Simulation summary

B3LYP predicts that Cs2GeCl3Br [I4mm, No. 107] (constrained to the Cs2SnCl3Br lattice) has a calculated band gap E_g of 3.2 eV.

DD-r2SCANH predicts that sodium oxide [Fd-3m, No. 227] has a calculated band gap E_g of 4.8 eV.

TASK gives MgMoN2 [P63/mmc] (+1% uniaxial strain along [11-20]) a calculated band gap E_g of 0.8 eV.

PBEsol predicts that RuCuAl4 intermetallic [C2/m, No. 12] (-3% [100] uniaxial strain) has a calculated band gap E_g of 0.0 eV.

LDA gives TlSe-type InGaTe2 [I4/mcm] a calculated band gap E_g of 0.0 eV.

optB88-vdW gives HgIn4Sb4Se [R3m, No. 160] (+1.6% [11-20] uniaxial strain) (remark: doubtful: the gap is so narrow that the bands may be crossed or inverted) a calculated band gap E_g of 0.0 eV.

LDA (VWN) predicts that Y2Pt4ZnPb3 [P-4m2] has a calculated band gap E_g of 0.0 eV.

TASK predicts that SnAs4Se7 [P-3m1, No. 164] (+2.4% strain along [11-20], no Poisson relaxation) has a calculated band gap E_g of 0.4 eV.

M05 gives the thallium indium chloride TlInCl6 [C2, No. 5] (biaxially strained by -2.4% in the (001) plane) a calculated band gap E_g of 5.0 eV.

HISS gives the niobium molybdenum carbide NbMo2C2 [R-3m, No. 166] a calculated band gap E_g of 0.0 eV.

HSE06 predicts that thulium oxyselenide [P-3m1, No. 164] (remark: doubtful) has a calculated band gap E_g of 1.8 eV.

HSE06 predicts that the cesium thallium gold iodide CsTlAu2I4 [I222, No. 23] (constrained to the RbTlAu2I4 lattice) has a calculated band gap E_g of 3.9 eV.